- Zn2GaNO2 (Cmc21): LDA conduction-band effective mass 0.15 mₑ
- A15 Ta3Au, tantalum-site scandium, 4.17% Sc: r2SCAN unit-cell parameter a 5.216 Å, mean dopant–neighbour distance over the 14 closest atoms 3.050 Å, change in cell volume per atom 0.317 %
- AlP (P42/mnm), (001) surface, 3.9 Å film: PBEsol+D3(BJ) calculated direct band gap 2.530 eV; vs measured: bulk AlP (zincblende, F-43m): smallest direct gap 3.63 eV (4 K, optical)
- Mg3Ru (100) surface (I4/mmm), 8.2 Å film: PBEsol surface formation energy 1.1 J m⁻²
- VSn2Se6 (R-3): rVV10 (remark: not the ground state; doubtful) density of states within about 0.2 eV of the Fermi energy 0.582 states/eV per atom, G_Hill 14.36 GPa, polycrystalline Young's modulus (Hill) 38.57 GPa, stiffness matrix element C11 92.82 GPa, stiffness matrix element C12 30.71 GPa, stiffness matrix element C13 28.72 GPa
- In6Ga (C2/m), indium-site magnesium (next to 2 Ga and 10 In), 1 in 24: PBEsol substitutional energy -0.2 eV
- L12 AgCu3 (111) surface (Pm-3m), 6.4 Å film: EAM (force field) surface formation energy 1.3 J m⁻²
- CaMn2NAs (Cmcm), neutral calcium vacancy, 30-atom cell: r2SCAN (remark: doubtful) total spin magnetic moment of the cell 0.491 μ_B, largest on-site spin moment 3.323 μ_B
- Sr5CaZn6 (Cmmm): AM05 (remark: without LO-TO splitting) ω_max(Γ) 163 1/cm
- YIrZn (Cmcm), (100) surface, 6.2 Å film: HSEsol work function Φ 3.6 eV
- Pb2CdSnTe4 (R3m), neutral lead vacancy (site 1 of 2), 32-atom cell: HISS+SOC calculated widest band gap in the vicinity of the Fermi level 0.435 eV, calculated occupied-unoccupied gap 0.177 eV
- Cu2HfSe2S (P21/m): HSE06 median of the energy distribution of optical transitions 4.608 eV
- InI2 (Pnna), (001) surface, 11.0 Å film: PET-OMAD-S (machine-learned potential) surface formation energy 0.0 J m⁻²
- BaGa3Al4 (P4/mmm), neutral Ga vacancy (5-fold site), 32-atom cell, from the pure elements: PBEsol (remark: doubtful) defect formation enthalpy ΔHf 1.4 eV
- RbLiZnO2 (100) surface (C2/m), 14.3 Å film: HISS calculated direct band gap 3.361 eV
- MgZnSn (Cmc21), zinc-site cobalt, 1 in 8: LDA (remark: doubtful: it includes the strain energy of another functional's geometry) substitutional energy 0.3 eV